LAK on r²SCAN geometries gives a Ga atom (bonded to 5 O at 1.86 to 2.04 Å) in amorphous Ga-Zn oxide (Ga:Zn = 2:1) (defect-free, quenched sample 7) (remark: such values missed their lab check; a learned potential made the glass) a ⁷¹Ga C_Q of -19.1 MHz.
r2SCAN meta-GGA predicts that a Ga atom (bonded to 4 O; 2.52 Å from the defect) at interstitial H (charge +1; as a hydroxyl; nearest metals Ga at 2.4 Å, Ga at 2.5 Å, Zn at 2.6 Å, Zn at 2.7 Å and Ga at 2.9 Å) in amorphous In-Ga-Zn-O (In:Ga:Zn = 1:3:6) (remark: such values missed their lab check; a learned potential made the glass) has a ⁷¹Ga C_Q of 17.9 MHz and an asymmetry parameter of the nuclear quadrupole interaction of 0.74.
LAK on r²SCAN geometries gives a Ga atom (bonded to 4 O at 1.81 to 1.94 Å) in amorphous In-Ga-Zn-O (In:Ga:Zn = 1:2:1) (melt-quench model no. 6, without defects) (remark: such values missed their lab check; a learned potential made the glass) a ⁷¹Ga C_Q of 18.4 MHz.
HSE06 on r²SCAN geometries gives a Ga atom (bonded to 4 O; 3.95 Å from the defect) at an O vacancy (charge +2; the missing O was bonded to 1 In and 2 Ga; nearest metals Ga at 1.8 Å, In at 1.9 Å, Ga at 2.9 Å, Ga at 3.2 Å and In at 3.7 Å) in amorphous In-Ga mixed oxide with a molar In-to-Ga ratio of 1:1 (remark: such values missed their lab check; a learned potential made the glass) a ⁷¹Ga C_Q of -12.1 MHz.